Computed values

| Crystal | Case | Functional | R_Pb–S [Å] |
|---|---|---|---|
| gaseous PbS⁻ | doublet, anion of: lead monosulfide | ωB97X-D3(BJ) | 2.354 |